DFT results

With r2SCAN meta-GGA, we obtain for LaPuBr₆ in P-3, no. 147 (remark: doubtful: it includes the strain energy of another functional's geometry) an enthalpy of mixing ΔH_mix from the P63/m end members PuBr₃ and LaBr₃ of 3.857 meV atom⁻¹.